DFT results

thermal Mo ALD on Mo(110) using MoH2(EtCp)2 followed by (CH$_3$)$_3$CNH$_2$, doses: 10 Pa for 2 s then 100 Pa for 10 s, with 5 s purges
functional: a mean-field microkinetic model on RPBE//rev-vdW-DF2 (worse than guessing on published processes)
remark: this model missed its lab check; the precursor already loosens a ligand as it lands; the model has no sink for the precursor's carbon, so any that stays limits growth; no growth of Mo, with solid Mo2C favoured; that may be false, as this functional puts deposition too far uphill; not yet steady
net Mo atom uptake per ALD cycle at 200 °C: 0.014 atoms/nm²